Simulation summary

Q: What does r2SCAN give for Ga₃Ti₇Hf₃Sb₃ (P6̄2m, hexagonal)?
A: The V/N is 18.4 A^3/atom.

Task: estimate the LDA result for FeNdGe₂ (P2₁/m, monoclinic).
Answer: V/N 17.6 A^3/atom